Calculated properties

With rev-vdW-DF2, we obtain for the band of the Si-O stretch of O bonded to Hf and Si (mixed with the Si-O stretch of OH bonded to Si; the higher in wavenumber of 2 such; one mode per cell) at the reacting site after the step O-H* + (O)2Hf(C5H5)(NMe2)* → (O)3Hf(C5H5)* + HNMe2 (earlier: HfCp(NMe2)3 binds at O-H and loses NMe2 as HNMe2, then the grafted group loses NMe2 as HNMe2 to another O-H) on a-SiO₂ (4.1 OH/nm²) (cell area 1.5 nm²) (remark: not checked against measurements; one small patch, and a learned potential made the glass; the product may have lower forms) an infrared intensity (per cell, field normal to the surface) of 21 km/mol. With GGA-PBEsol, we obtain for the band of the antisymmetric deformation of GeH3 bonded to Si (4 modes per cell) at the reacting site after the step Ge2H6(g) → GeH3* + GeH3* (at two neighbouring top atoms (bare Si and bare Si)) on otherwise H-covered Si(111) (1.2 nm² cell) (remark: not checked against measurements; the product may have lower forms) an infrared intensity (per cell, field normal to the surface) of 0.3 km/mol.